Simulation summary

## trigonal Ti₇Ga₂ (P-3m1)
DFT (r2SCAN) results
shear modulus G: 48.6 GPa
elastic modulus: 127 GPa
Poisson's ratio ν: 0.31
ρ_calc: 5.31 g cm⁻³
bulk modulus under hydrostatic loading: 109 GPa
universal elastic anisotropy index: 0.85

## CaAg4Al6 (P-6m2)
DFT (r2SCAN) results
shear modulus G: 19.1 GPa
elastic modulus: 53.2 GPa
Poisson's ratio ν: 0.40
ρ_calc: 5.22 g cm⁻³
bulk modulus under hydrostatic loading: 85.1 GPa
universal elastic anisotropy index: 3.5

## PtAu8 (I4/mmm)
DFT (r2SCAN) results
shear modulus G: 26.5 GPa
elastic modulus: 75.5 GPa
Poisson's ratio ν: 0.42
ρ_calc: 19 g cm⁻³
bulk modulus under hydrostatic loading: 166 GPa
universal elastic anisotropy index: 0.85

## TiNi2Zn (Fm-3m)
DFT (r2SCAN) results
shear modulus G: 61.5 GPa
elastic modulus: 165 GPa
Poisson's ratio ν: 0.35
ρ_calc: 7.80 g cm⁻³
bulk modulus under hydrostatic loading: 179 GPa
universal elastic anisotropy index: 2.5

## delta1-LiZnPO₄
DFT (r2SCAN) results
shear modulus G: 31.2 GPa
elastic modulus: 79.6 GPa
Poisson's ratio ν: 0.27
ρ_calc: 3.37 g cm⁻³
bulk modulus under hydrostatic loading: 58.5 GPa
universal elastic anisotropy index: 0.24

## monoclinic MnSO₃ (P2₁/c)
r2SCAN+U results
shear modulus G: 20.6 GPa
elastic modulus: 52.8 GPa
Poisson's ratio ν: 0.28
ρ_calc: 3.31 g cm⁻³
bulk modulus under hydrostatic loading: 36.2 GPa
universal elastic anisotropy index: 0.51
measured: MnSO3 (phase not stated): density = 4 g/cm³ (298 K)

## SrLa3Ir8 (R3m)
DFT (r2SCAN) results
shear modulus G: 57.2 GPa
elastic modulus: 155 GPa
Poisson's ratio ν: 0.36
ρ_calc: 14.8 g cm⁻³
bulk modulus under hydrostatic loading: 180 GPa
universal elastic anisotropy index: 0.14

## orthorhombic Mn₃VO₈ (Cmc2₁)
r2SCAN+U results
shear modulus G: 79.7 GPa
elastic modulus: 204 GPa
Poisson's ratio ν: 0.28
ρ_calc: 4.65 g cm⁻³
bulk modulus under hydrostatic loading: 151 GPa
universal elastic anisotropy index: 0.26

## Sc2PdGa9 (P4/mmm)
DFT (r2SCAN) results
shear modulus G: 33.1 GPa
elastic modulus: 88.1 GPa
Poisson's ratio ν: 0.33
ρ_calc: 6.89 g cm⁻³
bulk modulus under hydrostatic loading: 86.8 GPa
universal elastic anisotropy index: 0.09

## cubic K₆Na₁₅Tl₁₈H (Pm-3)
DFT (r2SCAN) results
shear modulus G: 12.9 GPa
elastic modulus: 31.2 GPa
Poisson's ratio ν: 0.21
ρ_calc: 5.83 g cm⁻³
bulk modulus under hydrostatic loading: 18.0 GPa
universal elastic anisotropy index: 0.01

## tetragonal Cu₃Ga₄Se₈ (P-4)
DFT (r2SCAN) results
shear modulus G: 25.2 GPa
elastic modulus: 65.6 GPa
Poisson's ratio ν: 0.30
ρ_calc: 5.39 g cm⁻³
bulk modulus under hydrostatic loading: 55.5 GPa
universal elastic anisotropy index: 0.85

## Ti4InSnC2 (P-6m2)
DFT (r2SCAN) results
shear modulus G: 104 GPa
elastic modulus: 251 GPa
Poisson's ratio ν: 0.21
ρ_calc: 6.24 g cm⁻³
bulk modulus under hydrostatic loading: 141 GPa
universal elastic anisotropy index: 0.02

## AgPt2S4 (P2/m)
DFT (r2SCAN) results
shear modulus G: 32.2 GPa
elastic modulus: 86.4 GPa
Poisson's ratio ν: 0.34
ρ_calc: 7.63 g cm⁻³
bulk modulus under hydrostatic loading: 91.4 GPa
universal elastic anisotropy index: 0.42

## monoclinic Ir₂O₅ (C2/c)
DFT (r2SCAN) results
shear modulus G: 99.3 GPa
elastic modulus: 254 GPa
Poisson's ratio ν: 0.28
ρ_calc: 10.4 g cm⁻³
bulk modulus under hydrostatic loading: 189 GPa
universal elastic anisotropy index: 1.4

## hexagonal La₄Zn₃Si₅ (P-6m2)
DFT (r2SCAN) results
shear modulus G: 58.5 GPa
elastic modulus: 142 GPa
Poisson's ratio ν: 0.21
ρ_calc: 5.55 g cm⁻³
bulk modulus under hydrostatic loading: 81.1 GPa
universal elastic anisotropy index: 0.07

## orthorhombic Sc₅Si₂Bi₂ (Cmce)
DFT (r2SCAN) results
shear modulus G: 44.9 GPa
elastic modulus: 112 GPa
Poisson's ratio ν: 0.25
ρ_calc: 5.79 g cm⁻³
bulk modulus under hydrostatic loading: 73.1 GPa
universal elastic anisotropy index: 0.31